Calculated properties

r2SCAN meta-GGA gives monoclinic Ba$_2$EuNbO$_6$ (No. 15) (at 300 K) a lattice thermal conductivity κ$_L$ of an individual 100 nm crystallite along the a axis of 1.3 W m-1 K-1, a lattice contribution to the thermal conductivity along b within one grain of size 100 nm of 1.4 W m-1 K-1 and a phonon thermal conductivity in the c direction inside one 100 nm grain of 1.3 W m-1 K-1.
HSE06 + SOC predicts that n-type carriers in orthorhombic Ca$_3$Al$_2$Ge$_2$ (No. 71) has a Seebeck coefficient S at T = 900 K and doping concentration 1e+18 cm⁻³ of -3 μV/K, a Seebeck coefficient S at T = 900 K and doping concentration 1e+19 cm⁻³ of -3 μV/K, a Seebeck coefficient S at T = 900 K and doping concentration 1e+20 cm⁻³ of -3 μV/K and a Seebeck coefficient S at T = 900 K and doping concentration 1e+21 cm⁻³ of 0 μV/K.
HSE06 + SOC gives hole-type charge carriers in zinc blende magnesium telluride a Seebeck coefficient S at T = 900 K and doping concentration 1e+18 cm⁻³ of 701 μV/K, a Seebeck coefficient S at T = 900 K and doping concentration 1e+19 cm⁻³ of 504 μV/K, a Seebeck coefficient S at T = 900 K and doping concentration 1e+20 cm⁻³ of 309 μV/K and a Seebeck coefficient S at T = 900 K and doping concentration 1e+21 cm⁻³ of 141 μV/K.
r2SCAN meta-GGA predicts that hexagonal YZn$_5$ (No. 191) has a ρ (I ∥ a) at room temperature of 19 micro-ohm cm and a ρ$_c$(300 K) of 12 micro-ohm cm.
r2SCAN + SOC gives n-type carriers in orthorhombic perovskite sodium magnesium hydride a Seebeck coefficient S at T = 600 K and doping concentration 1e+18 cm⁻³ of -570 μV/K, a Seebeck coefficient S at T = 600 K and doping concentration 1e+19 cm⁻³ of -375 μV/K, a Seebeck coefficient S at T = 600 K and doping concentration 1e+20 cm⁻³ of -201 μV/K and a Seebeck coefficient S at T = 600 K and doping concentration 1e+21 cm⁻³ of -110 μV/K.
r2SCAN+rVV10 predicts that rhombohedral ordered MgTe$_{0.5}$S$_{0.5}$ (No. 160) (at 300 K) has a cubic anharmonic force as a percentage of the harmonic force at classical thermal displacements of 21, a 100 × τ$_{4ph}$⁻¹/τ$_{total}$⁻¹ for heat-carrying modes of 14 and a coherence contribution to lattice thermal conductivity in percent of 1.
HSE06 + SOC gives parkerite-type Pd$_3$Bi$_2$Se$_2$ a S (undoped, 300 K) of -5 μV/K, a S (undoped, 600 K) of -8 μV/K and a S (undoped, 900 K) of -10 μV/K.
r2SCAN+U predicts that monoclinic Ca$_5$MnO$_6$ (No. 12) has a √⟨u_a²⟩ of O at 298 K of 0.077 Å, an rms vibrational amplitude of O in the b direction at 298 K of 0.078 Å and a square root of the c-axis mean-square displacement (MSD) of O at 298 K of 0.078 Å.